| crystal | symmetry | theory | result |
|---|---|---|---|
| tetragonal Mg4 Zn1 | I4/m, tetragonal | r²SCAN | absorptive part of the interband relative permittivity at 3 eV 2.6; absorptive part of the interband relative permittivity at 5 eV 0.52 |
| hexagonal Cs6 Hg1 S4 | P63mc, hexagonal | r²SCAN+rVV10 | Cs 5p electron count per atom (filled states) 6.0; occupied Cs 5p band center relative to the valence band maximum -8.21 eV; Hg 5d electron count per atom (filled states) 10; occupied Hg 5d band center relative to the valence band maximum -5.50 eV; S 3p electron count per atom (filled states) 5.3; occupied S 3p band center relative to the valence band maximum -0.56 eV |
| tetragonal Ag1 Ba2 Te4 | P-4m2, tetragonal | r²SCAN+rVV10 | minimum silver–tellurium bond distance d_min 2.81 Å; minimum Te–Te interatomic distance 3.26 Å; minimum barium–tellurium bond distance d_min 3.45 Å |
| orthorhombic Ga1 Hf2 Zn3 | Fmmm, orthorhombic | r²SCAN | plasma energy 3.81 eV; root mean square (RMS) electron velocity on the Fermi surface 4.98 ×10⁵ m/s; bulk resistivity × electron mean free path 17.5 ×10⁻¹⁶ Ω m²; minimum unscreened plasma frequency 3.60 eV; largest intraband plasma frequency 4.12 eV; ρλ along the most favorable axis 16.2 ×10⁻¹⁶ Ω m² |
| C6H16N2O6 | P21 | r²SCAN+rVV10 shifted to the HSE06 gap | n(0) 1.55; ε_∞ 2.41; index of refraction n for 589 nm light 1.56; Δn (long-wavelength limit) 0.065; optical anisotropy Δn (589 nm) 0.070; Abbe no. 65 |
| Ca10(CO3)(PO4)6 | P1 | r²SCAN | carbon electric field gradient (V_zz) 3.19 ×10²¹ V/m²; C quadrupolar asymmetry parameter η_Q 0.16 |
| Sr2PtAgN | P4/mmm | r²SCAN | density of states at the Fermi energy 0.33 per eV per atom |
| PtAu2F8 | P21/c | r²SCAN | net magnetization 0.16 T |
| tetragonal Nb1 Ta8 | I4/mmm, tetragonal | r²SCAN | tantalum 5d density of states at the Fermi energy per eV per tantalum atom 1.10; niobium 4d density of states at the Fermi energy per eV per niobium atom 1.11 |
| orthorhombic Ge1 Pd6 Pt1 | Cmmm, orthorhombic | r²SCAN | 400–700 nm absorption cross section per volume of a sphere in water in the small-particle limit 16 μm²/μm³; 700–1350 nm absorption cross section per volume of a sphere in water in the small-particle limit 4.0 μm²/μm³ |
| monoclinic Ba1 Ca2 I8 Pb1 | P2/m, monoclinic | r²SCAN+rVV10 | Ca NQCC (absolute value) 0.445 MHz; frequency of the uppermost Ca NQR line 0.088 MHz; lead electric field gradient (V_zz) 7.40 ×10²¹ V/m²; Pb quadrupolar asymmetry parameter η_Q 0.46 |
| orthorhombic Mo8 Ta1 V3 | Cmmm, orthorhombic | r²SCAN | calculated bandgap energy 0.00 eV |
| tetragonal Cr1 Sb2 Ti5 | I4/mcm, tetragonal | r²SCAN | DOS at the Fermi level (SOC included) 0.73 per eV per atom |
| monoclinic Ce1 K2 Se4 Tl1 | P2/m, monoclinic | r²SCAN+rVV10 | ρλ along the worst axis 386 ×10⁻¹⁶ Ω m²; transport spin polarisation -26 % |
| orthorhombic As1 La4 P3 | Cmmm, orthorhombic | r²SCAN+rVV10 | normalized first moment of the occupied As 4p projected density of states about E_F -1.46 eV; P 3p electron count per atom (filled states) 4.0; normalized first moment of the occupied P 3p projected density of states about E_F -1.53 eV |
| RbSc(AsO4)F | Pna21 | r²SCAN | energy separation between the two highest valence bands 0.00 eV |